When gaseous InH2(OMe) (name: dihydrido(methoxo)indium) is calculated with ωB97X-D3(BJ), the shortest In-H distance (center to ligand) is 1.699 Å, the longest In-H distance (center to ligand) is 1.709 Å, the In-O distance is 1.983 Å, the H-In-H angle is 135 degrees and the H-In-O angle is 113 degrees.

When gaseous InH3(AsH3)⁺ (doublet, in loosely held pieces, cation of: (arsine)trihydridoindium) is calculated with ωB97X-D3(BJ), the shortest In-H distance is 1.733 Å and the In-As distance is 2.755 Å.